When Mo_3/α-cristobalite SiO2(101) with 4.9 single Si–OH groups per nm² (most stable three-dimensional or standing geometry) is calculated with r²SCAN+rVV10, the shortest Mo-Mo internuclear distance in the cluster is 2.10 Å, the d_min(O_surf) is 2.29 Å, the Bader charge transfer from the cluster to the support (positive when the cluster loses electrons) is 0.22 e, the net Hirshfeld spin moment of the cluster is 1.9 μ_B and the E_adh (vs. isolated cluster at its as-adsorbed geometry, positive if bound) is 1.61 eV.